| Formula | Space group | Case | Method | Remark | Result |
|---|---|---|---|---|---|
| zircon-type scandium arsenate | - | scandium-site vacancy (VSc) | r2SCAN with HSE06 band edges | further charges may be stable | PL FWHM (300 K, electron capture, initial charge -2) 0.70 eV |
| CdI2-type TiCl2 | P-3m1 | (11-22) surface, ending in half a plane of Cl over Ti, 2 Cl and Ti | r2SCAN+U+rVV10 | - | theoretical surface band gap 2.08 eV |
| tetragonal HfMgN₂ | I4₁/amd, No. 141 | cerium atom occupying a magnesium lattice site (CeMg) | HSE06 | - | (+/2+) thermodynamic transition level above the valence band edge 1.78 eV; (+/2+) thermodynamic transition level below the conduction band edge 0.00 eV; (0/+) thermodynamic transition level above the valence band edge 1.78 eV; (0/+) thermodynamic transition level below the conduction band edge 0.00 eV |
| orthorhombic ordered Sr₀.₅Ca₀.₅SnO₃ | Pmn2₁, No. 31 | neutral oxygen-site vacancy (VO), Wyckoff position 2a at (0, 0.28, 0.57), O-rich limit | r2SCAN | - | unrelaxed defect formation energy 4.91 eV; total moment difference (final − initial) 0.0 μB |
| Mn2Sn3O8 | C2/m | (31-1) surface, ending in O over SnO2 | r2SCAN+U | - | site-projected magnetic moment of the outermost Mn atoms 4.11 μB |
| monoclinic ZrO2 | P21/c | C on O's site next to Ti on Zr's site | HSE06 | the host may rearrange around C_O–Ti_Zr(+6); C_O–Ti_Zr(+6) may not be converged; C_O(+6) may not be converged | binding energy (positive if bound) for (C_{O}-Ti_{Zr})⁶⁺ formed from C_{O}⁶⁺ + Ti_{Zr}⁰ 0.72 eV |
| RbLiHfS3 | Cmcm | Nb on Hf's site | HSE06 | - | (0/+) thermodynamic transition level above the valence band edge 1.32 eV; (0/+) thermodynamic transition level below the conduction band edge 1.20 eV; (-/0) thermodynamic transition level above the valence band edge 1.81 eV; (-/0) thermodynamic transition level below the conduction band edge 0.70 eV |
| orthorhombic RhYZn | Cmcm, No. 63 | - | r2SCAN | - | volume per atom 19 Å³ per atom |
| triclinic Ge₇Si₂₅ | P1, No. 1 | (0 0 1) surface, top layer GeSi₃, then Ge₂Si₂, GeSi₃ and GeSi₃, from the bulk band edges | HSE06 | - | E_vac − E_VBM 5.2 eV |
| trigonal Ba₅O₉Pt₂ | P321, No. 150 | oxygen-site vacancy (VO), Wyckoff position 6g (0.18, 0.49, 0.47) | r2SCAN with HSE06 band edges | further charges may be stable | (0/+) thermodynamic transition level above the valence band edge 1.00 eV; (0/+) thermodynamic transition level below the conduction band edge 2.67 eV |
| YAl3C3 | P63/mmc | (10-10) surface, ending in Al2C (out of Al3C3) over AlC2 (out of Al3C3) and 2 Y, from the bulk band edges | HSE06 | - | E_vac − E_VBM 3.9 eV |
| monoclinic RbLiMoO₄ (rubidium lithium molybdate) | Cc, No. 9 | oxygen-site vacancy (VO) | HSE06 | - | (0/2+) thermodynamic transition level above the valence band edge 3.18 eV; (0/2+) thermodynamic transition level below the conduction band edge 2.96 eV |
| double perovskite YNMO | - | - | r2SCAN+U | - | energy above the ground-state hull 0.0 meV atom⁻¹; density 5.93 g/cm³ |
| α-tin monoxide | - | nitrogen–hydrogen complex (N_{O}–Hᵢ) | HSE06 | - | binding energy (positive if bound) for Fermi level at the valence band maximum 0.76 eV; binding energy (positive if bound) for Fermi level in the middle of the gap 0.76 eV; binding energy (positive if bound) for Fermi level at the conduction band minimum 0.76 eV; binding energy (positive if bound) for neutral defects 1.38 eV |
| rhombohedral Ba₂EuO₆Ta | R3̄, No. 148 | (112̄0) surface, top layer a half-occupied layer of O, then O, from the bulk band edges | HSE06 | - | E_vac − E_VBM 6.9 eV |
| monoclinic AgCd₂InS₄ | Cm, No. 8 | (0 1 0) surface, top layer AgCd₂InS₄, then AgCd₂InS₄, from the bulk band edges | r2SCAN+rVV10 | - | electron affinity (EA) 5.0 eV |
| lisiguangite (BiCuPtS₃) | - | interstitial hydrogen (Hᵢ) | r2SCAN with HSE06 band edges | - | (-/+) thermodynamic transition level above the valence band edge 1.07 eV; (-/+) thermodynamic transition level below the conduction band edge 0.21 eV |
| tetragonal CuNi₃ | P4/mmm, No. 123 | (1 0 0) surface, top layer a half-occupied layer of Ni, then NiCu | r2SCAN | - | site-projected magnetic moment of the outermost Ni atoms 0.79 μB |
| tetragonal GaRu₅Sc₂Si₂ | P4/mbm, No. 127 | isolated Ir solute atom | r2SCAN | it replaces Ru | ΔH_sol at saturation -0.11 eV; ΔV 0.2 Å³ per solute atom |
| triclinic AgO₂₄P₆Ti₄ | P1̄, No. 2 | (0 0 1) surface, top layer Ti (out of TiO₂), then 2 O (out of TiO₂) and O, from the bulk band edges | r2SCAN | - | electron affinity (EA) 8.2 eV |
| tetragonal BeP₂Sn | I4̄2d, No. 122 | tin-site vacancy (VSn) | r2SCAN with HSE06 band edges | further charges may be stable | number of unpaired electrons in the +2 charge state 0.00; number of unpaired electrons in the +1 charge state 1; number of unpaired electrons in the 0 charge state 0.00 |
| rhombohedral B₂K₂O₆Zr | R3̄m, No. 166 | silicon atom occupying a boron lattice site (SiB) | r2SCAN with HSE06 band edges | further charges may be stable | emission linewidth at 300 K for hole capture by the -1 charge state 0.95 eV |
| La2Pt3Al4Si2 | Cmmm | (010) surface, ending in La over Si and, on the other side, ending in Pt over 2 Al, Pt and 2 Al | r2SCAN | - | surface energy averaged over both terminations 1.47 J m-2; mean direction-averaged surface stress (tensile positive) 1.1 N/m |
| tetragonal AuSi₃Sr | I4mm, No. 107 | (1 0 1) surface, top layer a half-occupied layer of Si, then Au and, on the other side, top layer a half-occupied layer of Si, then Sr | r2SCAN | - | surface energy averaged over both terminations 0.93 J m-2; mean direction-averaged surface stress (tensile positive) -0.1 N/m |
| monoclinic Al₄O₁₅Sc₂Sr₆ | C2, No. 5 | aluminum-site vacancy (VAl), 4c site (0.19, 0.04, 0.76) | r2SCAN with HSE06 band edges | further charges may be stable | (2-/0) thermodynamic transition level above the valence band edge 1.87 eV; (2-/0) thermodynamic transition level below the conduction band edge 3.90 eV; (3-/2-) thermodynamic transition level above the valence band edge 2.05 eV; (3-/2-) thermodynamic transition level below the conduction band edge 3.72 eV |
| tetragonal ordered HgGe₀.₅Si₀.₅P₂ | I4̄, No. 82 | (1 1 0) surface, top layer P, then HgGe, from the bulk band edges | r2SCAN | - | E_vac − E_VBM 5.2 eV |
| rhombohedral ErKTe₂ | R3̄m, No. 166 | (101̄1) surface, top layer a half-occupied layer of K, then Te | r2SCAN+rVV10 | - | outward relaxation of surface K atoms relative to the slab center 0.06 angstrom |
| orthorhombic GaO₅ScSr₂ | Ima2, No. 46 | antisite gallium on the scandium sublattice (GaSc) | r2SCAN with HSE06 band edges | - | number of unpaired electrons in the +1 charge state 1; number of unpaired electrons in the 0 charge state 0.00 |
| tetragonal Cu₂Rb₂S₄Ti | P4₂/mcm, No. 132 | nitrogen atom occupying a sulfur lattice site (NS), growth conditions giving the lowest defect formation energy | r2SCAN with HSE06 band edges | - | formation energy with the Fermi level at midgap 2.41 eV |
| tetragonal Cd₃SiO₅ (tricadmium silicate) | P4/nmm, No. 129 | (1 0 1) surface, top layer a half-occupied layer of Cd, then 2 O | r2SCAN | - | surface energy per unit area 0.9 J m-2 |
| monoclinic Ba₂N₃Ta | C2/c, No. 15 | (0 0 1) surface, top layer N, then Ba | r2SCAN | - | outward relaxation of surface N atoms relative to the slab center -0.18 angstrom |
| Tl2HfSe3 | P21/m | Tl on Se's site, site 2e at 0.45 0.25 0.29 | r2SCAN+rVV10 with HSE06 band edges | further charges may be stable | PL FWHM (300 K, electron capture, initial charge +2) 0.27 eV |